Simulation summary

At the DFT-PBEsol level, the band of the rock of CH3 bonded to Si (mixed with the antisymmetric Si-C stretch of CH3 bonded to Si; the 2nd highest in wavenumber of 3 such; 2 modes per cell) at the reacting site after the step SiMe3(NMe2) → SiMe3* + NMe2* on bare p(2x2) Ge(100) slab with buckled Ge–Ge dimers (1.3 nm² cell) (remark: the product may have lower forms) shows an ω_harm (intensity-weighted mean) of 722 cm-1. According to r2SCAN+rVV10, the band of the bend of OH bonded to Si (the higher in wavenumber of 2 such; one mode per cell) at the reacting site after the step O-HfBr3* + NH3 → O-HfBr2(NH2)* + HBr (earlier: HfBr4 binds at O-H and loses Br as HBr) on α-cristobalite SiO₂(101) with a single-silanol density of 4.9 nm⁻² (1.6 nm² cell) (remark: such values missed their lab check in r2SCAN+rVV10; the product may have lower forms) has a wave number (harmonic) of 1141 cm-1 and a harmonic wavenumber with deuterium substituted for hydrogen of 840 cm-1. At the RPBE at r2SCAN's lattice level, substitutional Na on the Ga site (NaGa) in wurtzite gallium mononitride (space group P6₃mc, no. 186) (charge 0, Cs but nearly C3v symmetry, local vibrational mode: the highest of 4, mainly a stretch of N-Na, in a phonon gap) (remark: its lab check passed, but had no case like this) shows a wave number within the harmonic approximation of 496 cm-1. According to r2SCAN+rVV10, the band of the O-H stretch of hydrogen-bonded OH bonded to two Zn (one mode per cell) at the reacting site after the step O-SiH3* + H2O → O-SiH2(OH)* + H2 (earlier: SiH3(NiPr2) binds at O-H and loses NiPr2 as HNiPr2) on amorphous InGaZnO₄ with 6.9 OH/nm² (1.2 nm² cell) (remark: such values missed their lab check in r2SCAN+rVV10; one small patch, and a learned potential made the glass; the product may have lower forms) has a wave number (harmonic) of 3646 cm-1 and a harmonic wavenumber with deuterium substituted for hydrogen of 2655 cm-1. According to DFT-PBEsol, the band of the C-C stretch of CH bonded to two C and Hf (mixed with the bend of CH bonded to two C and Hf; the 2nd highest in wavenumber of 3 such; 5 modes per cell) at the reacting site after the step Si-H* + Hf(MeCp)2Me(OMe) → Si-Hf(MeCp)2(OMe)* + CH4 on H-terminated Si(100)-(2×1) (one H per dimer atom) (1.2 nm² cell) (remark: the product may have lower forms) has an ω_harm (intensity-weighted mean) of 1380 cm-1. According to DFT-PBEsol, the band of the bend of OH bonded to two Hf (the higher in wavenumber of 2 such; one mode per cell) at the reacting site after the step O-H* + ZrCl4 → O-ZrCl3* + HCl on hydroxylated monoclinic HfO2(-111), with 2.3 terminal OH and 2.3 bridging OH per nm² (1.3 nm² cell) (remark: such values missed their lab check in r2SCAN+rVV10; the product may have lower forms) has a wave number (harmonic) of 1151 cm-1. According to r2SCAN+rVV10, the band of the symmetric C-H stretch of CH3 bonded to Si (one mode per cell) at the reacting site after the step SiMe3(NMe2) → SiMe3* + NMe2* on clean Mo(110) surface (1.1 nm² cell) (remark: such values missed their lab check in r2SCAN+rVV10; the product may have lower forms) has a wave number (harmonic) of 2988 cm-1, a Morse-estimated fundamental ν01 of 2859 cm-1 and a harmonic wavenumber with deuterium substituted for hydrogen of 2145 cm-1. At the r2SCAN+rVV10 level, the band of the rock of NH2 bonded to Si (the higher in wavenumber of 2 such; 2 modes per cell) at the reacting site after the step Ru(chd)(CO)3 → Ru(chd)(CO)2* + CO (chd = 1,3-cyclohexadiene) on β-Si₃N₄(0001) with NH₂ and NH coverages of 6.0 and 6.0 nm⁻² (1.5 nm² cell) (remark: such values missed their lab check in r2SCAN+rVV10; the product may have lower forms; less sure, as it couples to atoms that were held) shows an ω_harm (intensity-weighted mean) of 884 cm-1 and a harmonic wavenumber with deuterium substituted for hydrogen of 714 cm-1. According to DFT-PBEsol, the band of the torsion of OH bonded to Ga (the highest in wavenumber of 3 such; one mode per cell) at the reacting site after the step O-H* + MoO2Cl2 → O-MoO2Cl* + HCl on GaAs(110) passivated with one OH group on every outermost Ga and one H atom on every outermost As (1.4 nm² cell) (remark: the product may have lower forms) has a wave number (harmonic) of 541 cm-1. At the DFT-r2SCAN level, a Si–vacancy defect pair (SiY–VO) in cubic yttrium sesquioxide (space group Ia3̄, no. 206) (charge -1, C1 symmetry, local vibrational mode: the 2nd highest of 2) (remark: its lab check passed, but had no case like this) shows a wave number within the harmonic approximation of 700 cm-1 and a harmonic LVM frequency ω with ³⁰Si instead of ²⁸Si as the defect Si atom of 695 cm-1. According to RPBE at r2SCAN's lattice, a N–Ta defect pair (NO–TaSn) in rutile tin(IV) oxide (space group P4₂/mnm, no. 136) (charge 0, Cs symmetry, local vibrational mode: the only one) (remark: its lab check passed, but had no case like this) has a wave number within the harmonic approximation of 897 cm-1. At the rev-vdW-DF2 level, the band of the skeletal bend at N bonded to two C and two Ru (mixed with the rock of CH3 bonded to N; symmetric Ru-N stretch of N bonded to two C and two Ru; the higher in wavenumber of 2 such; one mode per cell) at the reacting site after the step SiMe3* → SiMe2* + Me* (earlier: SiMe3(NMe2) dissociates at its bond to NMe2) on bare Ru(0001) (1.0 nm² cell) (remark: such values missed their lab check in r2SCAN+rVV10; the product may have lower forms) shows a wave number (harmonic) of 506 cm-1. According to DFT-r2SCAN, a N–N defect pair (NO–NO) in alpha-quartz germanium(IV) oxide (space group P3₁21, no. 152) (charge +1, C1 symmetry, local vibrational mode: the 5th highest of 5, in a phonon gap) (remark: its lab check passed, but had no case like this) has a wave number within the harmonic approximation of 351 cm-1 and a harmonic LVM frequency (defect nitrogen pair as ¹⁵N¹⁵N instead of ¹⁴N¹⁴N) of 343 cm-1. At the RPBE at r2SCAN's lattice level, a Zr–N defect pair (Zr_Al–Nᵢ) in wurtzite aluminium nitride (space group P6₃mc, no. 186) (charge -2, Cs symmetry, local vibrational mode: the 3rd highest of 3, mostly of atoms other than the defect's N) shows an ω_harm (72-site cell, 1 k-point) of 996 cm-1. According to DFT-PBEsol, the band of the symmetric Hf-N stretch of N bonded to two C and Hf (one mode per cell) at the reacting site after the step O-H* + Hf(NMe2)4 → O-Hf(NMe2)3* + HNMe2 on hydroxylated MgO(111) at a bridging-OH coverage of 13.1 per nm² (0.9 nm² cell) (remark: such values missed their lab check in r2SCAN+rVV10; the product may have lower forms; less sure, as it couples to atoms that were held) has a wave number (harmonic) of 498 cm-1. At the r2SCAN+rVV10 level, the band of the antisymmetric deformation of CH3 bonded to N (the higher in wavenumber of 2 such; 2 modes per cell) at the reacting site after the step SiMe3(NMe2) → SiMe3* + NMe2* on clean W(110) surface (1.1 nm² cell) (remark: such values missed their lab check in r2SCAN+rVV10; the product may have lower forms) shows an ω_harm (intensity-weighted mean) of 1475 cm-1 and a harmonic wavenumber with deuterium substituted for hydrogen of 1067 cm-1.